At the RPA@PBEsol level, W2FeB2 [P4/mbm] (remark: doubtful: it includes the strain energy of another functional's geometry) shows an E_f of -0.4 eV per atom.